Calculated properties

Formula  Space group  System  Method  V/N [A^3/atom]
Y2NiZn  #11  uniaxially strained by +0.8% along [001]  MACE-MPA-0 (machine-learned potential)  21.8